Simulation summary

compound & case & theory & d(Ge–Cl) of the breaking bond [Å] & bond order (Mayer) of the Ge–Cl bond undergoing cleavage & d(Al–C) of the breaking bond [Å] & bond order (Mayer) of the Al–C bond undergoing cleavage & incipient Ge–C bond distance [Å] & Mayer bond order of the forming Ge-C bond \\
\hline
activated complex through which GeCl₂(CH₃)₂ and Al(CH₃)₃ exchange ligands in the gas phase to form GeCl(CH₃)₃ and Al(CH₃)₂Cl & singlet path & ωB97X-D3(BJ) & 2.39 & 0.57 & 2.03 & 0.78 & 2.65 & 0.31 \\